DFT results

At the r2SCAN level, SrPdCuAs2 in P4/nmm shows an electrons per atom (filled shells, As 4p) of 4.0 and a band centre from the Fermi level (filled shells, As 4p) of -3.51 eV.
According to r2SCAN, orthorhombic RhY3O in Cmcm, no. 63 has an electrons per atom (filled shells, Y 4d) of 1.8, a band centre from the Fermi level (filled shells, Y 4d) of -2.09 eV, an electrons per atom (filled shells, Rh 4d) of 8.4, a band centre from the Fermi level (filled shells, Rh 4d) of -2.55 eV, an electrons per atom (filled shells, O 2p) of 4.9 and a band centre from the Fermi level (filled shells, O 2p) of -5.58 eV.
According to r2SCAN, Ba2MgCu3Sn4 in P-4m2 has an electrons per atom (filled shells, Ba 5p) of 6.0, a band centre from the Fermi level (filled shells, Ba 5p) of -13.40 eV, an electrons per atom (filled shells, Cu 3d) of 9.8, a band centre from the Fermi level (filled shells, Cu 3d) of -2.86 eV, an electrons per atom (filled shells, Sn 5s) of 1.6 and a band centre from the Fermi level (filled shells, Sn 5s) of -7.10 eV.
At the r2SCAN level, HfIrGa in P-62m shows an electrons per atom (filled shells, Ga 4p) of 2.4 and a band centre from the Fermi level (filled shells, Ga 4p) of -3.43 eV.
At the r2SCAN level, rhombohedral AuRh8La3 in R-3m, no. 166 shows an electrons per atom (filled shells, La 5d) of 2.2, a band centre from the Fermi level (filled shells, La 5d) of -2.55 eV, an electrons per atom (filled shells, La 4f) of 0.2, a band centre from the Fermi level (filled shells, La 4f) of -1.79 eV, an electrons per atom (filled shells, Rh 4d) of 8.2 and a band centre from the Fermi level (filled shells, Rh 4d) of -2.39 eV.
At the r2SCAN level, hexagonal InAuEr in P-62m, no. 189 shows an electrons per atom (filled shells, Er 5d) of 2.1, a band centre from the Fermi level (filled shells, Er 5d) of -2.68 eV, an electrons per atom (filled shells, Au 5d) of 9.5, a band centre from the Fermi level (filled shells, Au 5d) of -5.36 eV, an electrons per atom (filled shells, In 5s) of 1.2 and a band centre from the Fermi level (filled shells, In 5s) of -6.16 eV.
According to r2SCAN, orthorhombic Ga3Co2Sc in Cmcm, no. 63 has an electrons per atom (filled shells, Ga 4p) of 2.3 and a band centre from the Fermi level (filled shells, Ga 4p) of -3.78 eV.
At the r2SCAN level, Ti4Sb2N in I4/mmm shows an electrons per atom (filled shells, Ti 3d) of 2.9, a band centre from the Fermi level (filled shells, Ti 3d) of -2.06 eV, an electrons per atom (filled shells, Sb 5s) of 1.6, a band centre from the Fermi level (filled shells, Sb 5s) of -10.39 eV, an electrons per atom (filled shells, Sb 5p) of 3.9 and a band centre from the Fermi level (filled shells, Sb 5p) of -3.64 eV.
At the r2SCAN+rVV10 level, orthorhombic TaLiRb2Se4 in Fddd, no. 70 shows an electrons per atom (filled shells, Rb 4p) of 6.0, a band centre from the valence band top (filled shells, Rb 4p) of -10.37 eV, an electrons per atom (filled shells, Ta 5d) of 3.8, an electrons per atom (filled shells, Se 4p) of 4.8 and a band centre from the valence band top (filled shells, Se 4p) of -1.58 eV.
At the r2SCAN level, Ti2RhIrAs2 in Pm shows an electrons per atom (filled shells, Ti 3d) of 2.8, a band centre from the valence band top (filled shells, Ti 3d) of -1.93 eV, an electrons per atom (filled shells, Rh 4d) of 8.3, a band centre from the valence band top (filled shells, Rh 4d) of -3.08 eV, an electrons per atom (filled shells, Ir 5d) of 8.0 and a band centre from the valence band top (filled shells, Ir 5d) of -3.24 eV.
At the r2SCAN level, Ba2Ag2SeSF2 in P4mm shows an electrons per atom (filled shells, Ag 4d) of 9.9, a band centre from the valence band top (filled shells, Ag 4d) of -3.48 eV, an electrons per atom (filled shells, Ba 5p) of 6.0, a band centre from the valence band top (filled shells, Ba 5p) of -12.32 eV, an electrons per atom (filled shells, Se 4p) of 5.1 and a band centre from the valence band top (filled shells, Se 4p) of -2.08 eV.
According to r2SCAN, tetragonal AuPd2Ba4 in I-42d, no. 122 has an electrons per atom (filled shells, Ba 5p) of 6.0, a band centre from the Fermi level (filled shells, Ba 5p) of -14.18 eV, an electrons per atom (filled shells, Pd 4d) of 9.7, a band centre from the Fermi level (filled shells, Pd 4d) of -2.64 eV, an electrons per atom (filled shells, Au 5d) of 9.8 and a band centre from the Fermi level (filled shells, Au 5d) of -4.70 eV.
According to r2SCAN, monoclinic Cu4Ca5 in P21/c, no. 14 has an electrons per atom (filled shells, Cu 3d) of 9.9 and a band centre from the Fermi level (filled shells, Cu 3d) of -2.96 eV.
According to r2SCAN, monoclinic EuPO4 in P21/c, no. 14 has an electrons per atom (filled shells, O 2p) of 4.9 and a band centre from the valence band top (filled shells, O 2p) of -2.74 eV.
According to r2SCAN, tetragonal Pt2IrSc in P4/mmm, no. 123 has an electrons per atom (filled shells, Sc 3d) of 1.9, a band centre from the Fermi level (filled shells, Sc 3d) of -2.96 eV, an electrons per atom (filled shells, Ir 5d) of 8.0, a band centre from the Fermi level (filled shells, Ir 5d) of -2.61 eV, an electrons per atom (filled shells, Pt 5d) of 8.9 and a band centre from the Fermi level (filled shells, Pt 5d) of -3.73 eV.
According to r2SCAN+U, monoclinic PaCo3Na4O8 in C2/m, no. 12 has an electrons per atom (filled shells, Co 3d) of 7.1, a band centre from the valence band top (filled shells, Co 3d) of -3.50 eV, an electrons per atom (filled shells, Pa 6d) of 1.7, a band centre from the valence band top (filled shells, Pa 6d) of -4.12 eV, an electrons per atom (filled shells, Pa 5f) of 1.6 and a band centre from the valence band top (filled shells, Pa 5f) of -2.27 eV.